Crystal; Space group; System; Functional; Result
SrCoSi; P4/nmm; -; HISS+SOC; near-Fermi-level density of states (DOS, window half-width ≈ 0.2 eV) 0.385 states/eV per atom
VPd2; Immm; -2.4% uniaxial strain along [001]; HSE12s; "near-Fermi-level density of states (DOS, window half-width ≈ 0.2 eV) 0.595 states/eV per atom; mean Fermi velocity ⟨v_F⟩ 5.628 10⁵ m/s; strain energy per atom 3.391 meV/atom; uniaxial normal stress (compression negative) -3.801 GPa"
tetragonal LaPtAs; I4₁md; ε_biax = +1.5% in the (110) plane; OFR2; "near-Fermi-level density of states (DOS, window half-width ≈ 0.2 eV) 0.459 states/eV per atom; strain energy per atom 5.452 meV/atom; ⟨σ_∥⟩ (tension positive) 2.606 GPa"
hexagonal HfZrAl; P6₃/mmc; -; r2SCAN+rVV10; near-Fermi-level density of states (DOS, window half-width ≈ 0.2 eV) 0.831 states/eV per atom